Simulation summary

(110) wolframite-type MgWO4 surface, top layer O, then O | r2SCAN | outer atoms move out from slab middle (O) 0.15 Å
(10-11) BaGe3 surface [P6_3/mmc], top layer 2 Ge, then Ba | r2SCAN | outer atoms move out from slab middle (Ge) -0.10 Å
(10-10) Y3Ir2PdSn3 surface [P-62m], top layer a half layer of YPdSn, then Sn | r2SCAN | outer atoms move out from slab middle (Y) -0.31 Å | outer atoms move out from slab middle (Sn) 0.13 Å | outer atoms move out from slab middle (Pd) -0.22 Å
(100) Ba2La2Se5 surface [Cmce], top layer Ba, then 2 Se | r2SCAN+rVV10 | outer atoms move out from slab middle (Ba) -0.18 Å
(010) BaHf2F11 surface [Ibam], top layer F, then 2 F | r2SCAN | outer atoms move out from slab middle (F) 0.18 Å
(100) YbPdIn2 surface [Cmcm], top layer YbPdIn2, then YbPdIn2 | r2SCAN | outer atoms move out from slab middle (Yb) -0.15 Å | outer atoms move out from slab middle (Pd) -0.13 Å | outer atoms move out from slab middle (In) 0.05 Å
(010) CaYCuSe3 surface [Cmcm], top layer Ca, then 2 Se | r2SCAN | outer atoms move out from slab middle (Ca) -0.71 Å
(001) Ba3Si4 surface [P4_2/mnm], top layer a half layer of Ba, then Ba | r2SCAN | outer atoms move out from slab middle (Ba) -0.18 Å
(100) YbCoC2 surface [Amm2], top layer a half layer of Yb, then CoC2 | r2SCAN | outer atoms move out from slab middle (Yb) -0.22 Å
(011) Tb2Ni2Zn surface [Immm], top layer a half layer of Zn, then Ni | r2SCAN | outer atoms move out from slab middle (Zn) -0.22 Å
(101) HoFe2Ge2 surface [I4/mmm], top layer a half layer of Ho, then Fe | r2SCAN | outer atoms move out from slab middle (Ho) -0.36 Å
(110) UNi4Sn surface [F-43m], top layer a half layer of Ni, then UNi2Sn | r2SCAN | outer atoms move out from slab middle (Ni) -0.34 Å
(10-14) AgSbTe2 surface [R-3m], top layer AgSbTe2, then AgSbTe2 | r2SCAN+rVV10 | outer atoms move out from slab middle (Te) -0.04 Å | outer atoms move out from slab middle (Ag) -0.12 Å | outer atoms move out from slab middle (Sb) -0.03 Å
(101) WGe2 surface [I4/mmm], top layer Ge, then W | r2SCAN | outer atoms move out from slab middle (Ge) -0.03 Å
(100) La6BO6N3 surface [Cmcm], top layer La6BO6N3, then La6BO6N3 | r2SCAN | outer atoms move out from slab middle (N) -0.25 Å | outer atoms move out from slab middle (B) -0.12 Å
Ba2SnTe2Se2 [P21/m], (001) surface, ending in Ba over Te | r2SCAN+rVV10 | outer atoms move out from slab middle (Ba) -0.36 Å
(103) DyOs2Si2 surface [I4/mmm], top layer Os, then Si | r2SCAN | outer atoms move out from slab middle (Os) -0.12 Å
ScCo6Al5 [Cmmm], (001) surface, ending in half a plane of ScAl2 over 3 Co | r2SCAN | outer atoms move out from slab middle (Sc) 0.06 Å | outer atoms move out from slab middle (Al) -0.19 Å
(101) ThNi2Si2 surface [I4/mmm], top layer Si, then Ni | r2SCAN | outer atoms move out from slab middle (Si) -0.05 Å
(001) CoGe2 surface [Cmce], top layer a half layer of Ge, then Ge | r2SCAN | outer atoms move out from slab middle (Ge) -0.35 Å
(001) Ni2Si(P2O7)2 surface [C2/c], top layer O, then O and P | r2SCAN+U | outer atoms move out from slab middle (O) -0.07 Å
(10-10) LaPdAs surface [P6_3/mmc], top layer a half layer of La, then PdAs | r2SCAN | outer atoms move out from slab middle (La) -0.36 Å
(001) Mg2WO5 surface [Cmcm], top layer Mg, then O | r2SCAN | outer atoms move out from slab middle (Mg) -0.95 Å
(001) BaGe surface [Cmcm], top layer a half layer of BaGe, then BaGe | r2SCAN | outer atoms move out from slab middle (Ba) -0.03 Å | outer atoms move out from slab middle (Ge) -0.33 Å